Simulation summary

Sn4Ca5O13 in Cmc2_1, orthorhombic; r2SCAN+rVV10 with PBEsol's Born charges and ε∞ (remark: not checked against measurements); static dielectric constant ε_0 (at 0 K): 15